Computed values

At the DFT (r2SCAN) level, WAl₇Co₈ [Fd-3m, No. 227] (long dopant–dopant distance) shows a shortest W–W distance of 4.952 angstrom.
According to DFT-PBEsol, Hf11WO3 [P-1] (middle pair) has a shortest W–W distance of 4.338 angstrom.